First-principles data

formula  system  functional  remark  result
a-HfO2 slab with 6.7 surface OH per nm²  reaction O-H* + HfCl4 → O-HfCl3* + HCl at a full inhibitor layer of benzotriazole (bound by benzotriazole + OH* → C6H4N3* + H2O; 4.2 per nm²), less one molecule per cell,, 1.19 nm² supercell  r2SCAN+rVV10  an unconfirmed saddle; one patch of a glass that a learned potential made  r‡(H–Cl) for the reacting atoms 1.37 Å; r‡(Hf–O) for the reacting atoms 1.97 Å; r‡(O–H) for the reacting atoms 1.55 Å; r‡(Hf–Cl) for the reacting atoms 2.68 Å
a-Al2O3 slab with 7.2 surface OH per nm²  reaction O-H* + MoCl5 → O-MoCl4* + HCl at a full inhibitor layer of FC6H4NH2 (bound by FC6H4NH2 + OH* → C6H5NF* + H2O; 3.6 per nm²), less one molecule per cell,, 1.11 nm² supercell  r2SCAN+rVV10  one patch of a glass that a learned potential made; the slab has a lower form  r‡(H–Cl) for the reacting atoms 1.42 Å; r‡(Mo–O) for the reacting atoms 1.87 Å; r‡(O–H) for the reacting atoms 1.43 Å; r‡(Mo–Cl) for the reacting atoms 3.58 Å